First-principles data

DFT-r2SCAN gives interstitial hydrogen close to the interface between Al2O3 and In0.5Ga0.5As(110) (6.0 Å into the amorphous Al2O3 from interface 2, the lower (110) face of In0.5Ga0.5As against Al2O3, bonded to 1 O at charge +1, bonded to 2 Al at charge -1) (remark: one site in one model; shallow levels aren't counted; includes a wider rearrangement of the stack; its depth differs with its charge) a stable charge state q for EF anywhere in the In0.5Ga0.5As band gap of -1 e.